Q: What does HSE06 give for monoclinic ThB₄O₈ (C2/c, no. 15) (temperature: 50)?
A: The average isotopically pure lattice thermal conductivity at 50 K (BTE, HSE06) is 144.47 W/m·K, the relative weight of the four-phonon channel in the scattering of phonons that carry heat, from HSE06-based Boltzmann transport at 50 K is 1.2 % and the MFP below which phonons contribute 50% of κ_lat at 50 K (HSE06, BTE) is 3291.6 nm.